Calculated properties

[r2SCAN] InRhO3 [Pnma]: effective LO phonon energy ħω_LO = 34 meV
[r2SCAN+rVV10 and r2SCAN] BaSiAs2 [No. 122]: effective LO phonon energy ħω_LO = 22 meV
[r2SCAN+rVV10 and r2SCAN] SnBS3 [No. 14]: effective LO phonon energy ħω_LO = 21 meV
[r2SCAN] Ge (germanium) [No. 96]: effective LO phonon energy ħω_LO = 18 meV